Q: What does DFT (r2SCAN) give for an O atom (bonded to 2 In and 1 Zn; 2.56 Å from the defect) at an O vacancy holding one H (charge +1; as H on metal; the missing O was bonded to 1 In, 1 Ga and 1 Zn; nearest metals Ga at 1.6 Å, Zn at 2.1 Å, In at 2.5 Å, Zn at 3.0 Å and In at 3.6 Å) in low-density amorphous InGaZnO<sub>4</sub> (5.24 g/cm³) (remark: not checked against measurements; a learned potential made the glass; without the cell's charged background, about 0.2 eV higher per unit of positive charge; with the core hole its sign may differ)?
A: The O 1s binding energy shift without final-state effects, relative to the O average in the defect-free film is 0.23 eV and the initial-state contribution to the O 1s binding energy shift, referenced to the same atom with no defect present is 0.21 eV.

Task: estimate the DFT (r2SCAN) result for an O atom (bonded to 1 In and 2 Zn; 3.39 Å from the defect) at an O vacancy (charge 0; the missing O was bonded to 1 In, 2 Ga and 1 Zn; nearest metals Ga at 1.5 Å, In at 1.9 Å, Zn at 2.0 Å, Ga at 2.4 Å and In at 3.2 Å) in non-crystalline In–Ga–Zn oxide with [In]:[Ga]:[Zn] = 2:1:3 (remark: not checked against measurements; a learned potential made the glass; with the core hole its sign may differ).
Answer: O 1s binding energy shift without final-state effects, relative to the O average in the defect-free film -0.26 eV and initial-state contribution to the O 1s binding energy shift, referenced to the same atom with no defect present -0.16 eV

Q: What does DFT (r2SCAN) give for an O atom (bonded to 1 In and 2 Ga; 3.35 Å from the defect) at an O vacancy (charge +2; the missing O was bonded to 2 In and 1 Ga; nearest metals Ga at 1.8 Å, In at 2.5 Å, In at 2.6 Å, In at 2.9 Å and In at 3.4 Å) in amorphous In-Ga oxide (In:Ga = 2:1) (remark: not checked against measurements; a learned potential made the glass; includes a lasting rearrangement of the glass; without the cell's charged background, about 0.2 eV higher per unit of positive charge; with the core hole its sign may differ)?
A: The O 1s binding energy shift without final-state effects, relative to the O average in the defect-free film is 0.55 eV and the initial-state contribution to the O 1s binding energy shift, referenced to the same atom with no defect present is 0.00 eV.

Task: estimate the DFT (r2SCAN) result for an O atom (bonded to 2 In and 2 Zn; 2.70 Å from the defect) at interstitial H (charge -1; as H on metal; nearest metals Zn at 1.8 Å, In at 1.9 Å, Zn at 3.0 Å, Zn at 3.1 Å and In at 3.2 Å) in non-crystalline In–Ga–Zn oxide with [In]:[Ga]:[Zn] = 4:2:3 (remark: not checked against measurements; a learned potential made the glass; usually not the lowest form at this charge; without the cell's charged background, about 0.2 eV higher per unit of positive charge; with the core hole its sign may differ).
Answer: O 1s binding energy shift without final-state effects, relative to the O average in the defect-free film -0.11 eV and initial-state contribution to the O 1s binding energy shift, referenced to the same atom with no defect present -0.27 eV

Q: What does DFT (r2SCAN) give for an O atom (bonded to 3 Ga; 3.79 Å from the defect) (the 2nd highest in shift of 3 such) at interstitial H (charge -1; as a hydroxyl; nearest metals Ga at 2.4 Å, In at 2.4 Å, Ga at 2.6 Å, Ga at 2.7 Å and Ga at 3.3 Å) in non-crystalline In–Ga–Zn oxide with [In]:[Ga]:[Zn] = 1:4:1 (remark: not checked against measurements; a learned potential made the glass; metals trap two of the electrons, and in HSE06 such forms are almost never as stable as charge +1; includes a lasting rearrangement of the glass; without the cell's charged background, about 0.2 eV higher per unit of positive charge; with the core hole its sign may differ)?
A: The O 1s binding energy shift without final-state effects, relative to the O average in the defect-free film is -0.01 eV and the initial-state contribution to the O 1s binding energy shift, referenced to the same atom with no defect present is -0.17 eV.

Q: What does DFT (r2SCAN) give for an O atom (of a hydroxyl; neighbours Zn at 1.94 Å (which has 4 O), Zn at 1.97 Å (4 O), Zn at 2.09 Å (4 O); H at 1.015 Å; 1.02 Å from the defect) at interstitial H (charge +1; as a hydroxyl; nearest metals Zn at 2.4 Å, Zn at 2.5 Å, Zn at 2.5 Å, Zn at 2.5 Å and In at 2.6 Å) in non-crystalline In-Zn oxide of metal composition In:Zn = 1:3 (remark: not checked against measurements; a learned potential made the glass; without the cell's charged background, about 0.2 eV higher per unit of positive charge; with the core hole its sign may differ)?
A: The O 1s binding energy shift without final-state effects, relative to the O average in the defect-free film is 0.96 eV and the initial-state contribution to the O 1s binding energy shift, referenced to the same atom with no defect present is 0.94 eV.

Q: What does DFT (r2SCAN) give for an O atom (bonded to 1 Ga and 3 Zn; 2.64 Å from the defect) at an O vacancy holding one H (charge +1; as H on metal; the missing O was bonded to 2 Ga and 2 Zn; nearest metals Ga at 1.9 Å, Zn at 2.1 Å, Zn at 2.5 Å, Ga at 3.0 Å and Zn at 3.1 Å) in non-crystalline In–Ga–Zn oxide with [In]:[Ga]:[Zn] = 1:3:6 (remark: not checked against measurements; a learned potential made the glass; without the cell's charged background, about 0.2 eV higher per unit of positive charge; with the core hole its sign may differ)?
A: The O 1s binding energy shift without final-state effects, relative to the O average in the defect-free film is -0.06 eV and the initial-state contribution to the O 1s binding energy shift, referenced to the same atom with no defect present is -0.05 eV.

Q: What does DFT (r2SCAN) give for an O atom (bonded to 1 Ga and 3 Zn; 2.95 Å from the defect) at an O vacancy (charge 0; the missing O was bonded to 1 In and 3 Zn; nearest metals Zn at 1.5 Å, Zn at 1.7 Å, In at 1.9 Å, Zn at 2.5 Å and Zn at 3.6 Å) in non-crystalline In–Ga–Zn oxide with [In]:[Ga]:[Zn] = 1:1:4 (remark: not checked against measurements; a learned potential made the glass; with the core hole its sign may differ)?
A: The O 1s binding energy shift without final-state effects, relative to the O average in the defect-free film is 0.18 eV and the initial-state contribution to the O 1s binding energy shift, referenced to the same atom with no defect present is -0.10 eV.